| Crystal | Symmetry | System | Functional | Remark | Result | measured |
|---|---|---|---|---|---|---|
| Sn$_2$TaS$_2$Se$_4$ | C2/m | +2.25% shear strain between [010] and [100] | HSE06+D3(BJ) | - | electronic DOS in a window of about ±0.2 eV centered on the Fermi energy 0.106 states/eV per atom | - |
| CuTa$_3$ | Cmmm | at 8 GPa | GGA-PBEsol | - | electronic DOS in a window of about ±0.2 eV centered on the Fermi energy 0.775 states/eV per atom; average Fermi velocity 4.443 10⁵ m/s | - |
| AlZr$_2$La | Cmcm | - | r²SCAN | - | electronic DOS in a window of about ±0.2 eV centered on the Fermi energy 1.141 states/eV per atom | - |
| Ni$_4$RuTa | F$\bar{4}$3m | - | HSE | - | electronic DOS in a window of about ±0.2 eV centered on the Fermi energy 0.692 states/eV per atom; spin polarisation of the electronic states near the Fermi level -42.12 %; largest single-site spin moment (m$_{max}$) 1.231 μ_B | - |
| Al5PtPd2 | I4/mmm | on the lattice of Al5PtNi2 | r²SCAN | - | electronic DOS in a window of about ±0.2 eV centered on the Fermi energy 0.188 states/eV per atom; Hill shear modulus 93.83 GPa; modulus of elasticity (Hill average) 248.3 GPa; stiffness matrix element C11 337.6 GPa; stiffness matrix element C12 177.2 GPa; stiffness matrix element C13 197.0 GPa | - |
| Al$_5$Ag$_2$Ti | I4/mmm | - | BEEF-vdW | - | electronic DOS in a window of about ±0.2 eV centered on the Fermi energy 0.278 states/eV per atom | - |
| Al$_4$NSb$_3$ | Cm | - | r²SCAN | - | electronic DOS in a window of about ±0.2 eV centered on the Fermi energy 0.103 states/eV per atom | - |
| Ga$_4$In$_3$PtSr$_2$ | P$\bar{4}$m2 | - | HSE | doubtful | electronic DOS in a window of about ±0.2 eV centered on the Fermi energy 0.289 states/eV per atom | - |
| Co$_3$YB$_2$ | P6/mmm | - | GGA-PBEsol | - | electronic DOS in a window of about ±0.2 eV centered on the Fermi energy 0.533 states/eV per atom | - |
| NiY$_5$Se$_4$ | I4/m | - | r2SCAN+rVV10 | - | electronic DOS in a window of about ±0.2 eV centered on the Fermi energy 0.650 states/eV per atom | - |
| Mn2CuPdNi2 | P4/mmm | at 4 GPa | r²SCAN | - | electronic DOS in a window of about ±0.2 eV centered on the Fermi energy 0.336 states/eV per atom; spin polarisation of the electronic states near the Fermi level -13.89 %; largest single-site spin moment (m$_{max}$) 3.895 μ_B | - |
| Bi$_2$Zn$_2$Ba | P$\bar{3}$m1 | - | BEEF-vdW | - | electronic DOS in a window of about ±0.2 eV centered on the Fermi energy 0.122 states/eV per atom; stiffness matrix element C11 54.73 GPa; stiffness matrix element C12 17.79 GPa; stiffness matrix element C13 19.60 GPa; stiffness matrix element C33 49.96 GPa; stiffness matrix element C44 -4.21 GPa | - |
| ordered La$_3$InSn$_{0.5}$Ge$_{0.5}$ | F222 | - | r2SCAN+SOC | - | electronic DOS in a window of about ±0.2 eV centered on the Fermi energy 0.779 states/eV per atom | - |
| Hf3AlC | Cmcm | - | HSE | - | electronic DOS in a window of about ±0.2 eV centered on the Fermi energy 0.396 states/eV per atom | - |
| Ca2Ni3P | R-3m | - | HSE | - | electronic DOS in a window of about ±0.2 eV centered on the Fermi energy 0.389 states/eV per atom | - |
| TaS3 | Cmcm | - | rVV10 | - | electronic DOS in a window of about ±0.2 eV centered on the Fermi energy 0.238 states/eV per atom | - |
| L12 Fe3Pt | Pm-3m | - | r²SCAN | doubtful: this method may have relaxed the cell to another structure than the given one | electronic DOS in a window of about ±0.2 eV centered on the Fermi energy 0.710 states/eV per atom; average Fermi velocity 3.430 10⁵ m/s; spin polarisation of the electronic states near the Fermi level -69.49 %; stiffness matrix element C11 178.2 GPa; stiffness matrix element C12 244.6 GPa; stiffness matrix element C13 155.9 GPa | - |
| MnRhCoAl | F-43m | - | r²SCAN | - | electronic DOS in a window of about ±0.2 eV centered on the Fermi energy 0.494 states/eV per atom; average Fermi velocity 2.459 10⁵ m/s; spin polarisation of the electronic states near the Fermi level 21.86 %; Hill shear modulus 103.6 GPa; modulus of elasticity (Hill average) 258.8 GPa; stiffness matrix element C11 266.7 GPa | - |
| ZrV$_2$S$_4$Te$_2$ | P$\bar{3}$m1 | on the lattice of Hf2ZrS4Te2 | rev-vdW-DF2 | - | electronic DOS in a window of about ±0.2 eV centered on the Fermi energy 0.676 states/eV per atom; spin polarisation of the electronic states near the Fermi level 80.07 %; largest single-site spin moment (m$_{max}$) 1.368 μ_B | - |
| A15 AuZr$_3$ | - | -3% biaxial strain in the (110) plane | DFT-LDA | - | electronic DOS in a window of about ±0.2 eV centered on the Fermi energy 1.076 states/eV per atom | - |
| Ge$_7$C | P$\bar{4}$3m | - | DFT-LDA | - | electronic DOS in a window of about ±0.2 eV centered on the Fermi energy 0.097 states/eV per atom; Hill shear modulus 60.61 GPa; modulus of elasticity (Hill average) 148.2 GPa; stiffness matrix element C11 150.2 GPa; stiffness matrix element C12 58.17 GPa; stiffness matrix element C44 72.87 GPa | - |
| ZrAl3-type Pd$_3$Mn | - | - | PBEsol+SOC | not the ground state | electronic DOS in a window of about ±0.2 eV centered on the Fermi energy 0.971 states/eV per atom; largest single-site spin moment (m$_{max}$) 3.854 μ_B; largest single-atom μ$_{orb}$ (magnitude) 0.011 μ_B | ordered moment 4.1 μB (tetragonal, for Mn, 77 K) |
| 1T-NbTe$_2$ | - | -1.6% uniaxial strain along [11-20] | r2SCAN+D3(BJ) | - | electronic DOS in a window of about ±0.2 eV centered on the Fermi energy 0.615 states/eV per atom; average Fermi velocity 4.679 10⁵ m/s; strain energy 2.037 meV per atom; uniaxial stress σ (positive in tension) -1.555 GPa | - |
| SnZnPb$_2$Te$_4$ | P4/mmm | at 1 GPa | GGA-PBEsol | - | electronic DOS in a window of about ±0.2 eV centered on the Fermi energy 0.230 states/eV per atom | - |